Computed values

HSE06 hybrid DFT gives Sr2Au3Zn4Sn (P-4m2) a near-Fermi-level density of states (DOS, window half-width ≈ 0.4 eV) of 0.374 states/eV per atom.
r2SCAN meta-GGA gives CoIn3 (P4_2/mnm) an enthalpy of formation of 0.0 eV atom⁻¹.
PET-OMat-S (machine-learned potential) gives a neutral Co vacancy in RhCo2Al4 (R-3m) (28-atom cell, from the pure elements) a formation energy E_f of 0.9 eV.
r2SCAN meta-GGA predicts that Hg3TeSe2 (Pm) has a mass per unit volume of 7.768 g/cc, a nearest-neighbor distance averaged over all atoms of 2.707 Å, a cell length a of 7.721 Å, a cell parameter along the b axis of 4.474 Å, a lattice constant c of 11.28 Å and a lattice angle β of the conventional cell of 103.2 degrees.
LAK predicts that BeAg2SiTe4 (I-4) has an enthalpy of formation of -0.2 eV atom⁻¹.
r2SCAN meta-GGA gives a (100) slab of Sc6RuCo (I4/mmm) (film 4.4 angstroms in thickness) (remark: doubtful) an E_surf of 1.4 J/m^2.
SCAN+rVV10 gives a (11-20) slab of Li2MgZnN2 (R3m) (film 3.5 angstroms in thickness) an IP of 3.3 eV.
r2SCAN meta-GGA predicts that a (11-20) slab of Ag3Cu2 (R-3m) (film 11.1 angstroms in thickness) has an E_surf of 1.1 J/m^2.